Simulation summary

Calculations on tetragonal Ni2CaP2 [I4/mmm] (on the lattice of LaNi2P2) with PBEsol yield a density of states N(E) averaged over approximately E_F ± 0.2 eV of 0.472 states/eV per atom.

With r2SCAN, we obtain for gamma-AlTi a density of states N(E) averaged over approximately E_F ± 0.2 eV of 0.778 states/eV per atom and a Fermi-surface average of v_F of 4.154 10⁵ m/s.

Calculations on hcp Ag [P63/mmc] (+1% biaxial strain in the (0001) plane, other dimensions held) with PBE yield a density of states N(E) averaged over approximately E_F ± 0.2 eV of 0.295 states/eV per atom, a Fermi-surface average of v_F of 13.07 10⁵ m/s, a directionally averaged bare plasma frequency of 8.811 eV, a ħω_p,ab of 8.786 eV, a Drude plasma energy ħω_p along the c axis of 8.863 eV and a bulk resistivity × MFP, directional mean of 8.735 10⁻¹⁶ Ω m². Measurements on unstrained Ag (Fm-3m) find a plasma energy of 9.2 eV (optical constants) and a plasma energy of 9.2 eV (Drude fit with constant interband permittivity).

Calculations on trigonal NbAlCO [P3m1] (on the lattice of AlNbCN) with PBEsol yield a density of states N(E) averaged over approximately E_F ± 0.2 eV of 0.190 states/eV per atom, a Fermi-surface average of v_F of 3.965 10⁵ m/s, a directionally averaged bare plasma frequency of 2.631 eV, a ħω_p,ab of 2.561 eV, a Drude plasma energy ħω_p along the c axis of 2.765 eV and a bulk resistivity × MFP, directional mean of 32.09 10⁻¹⁶ Ω m².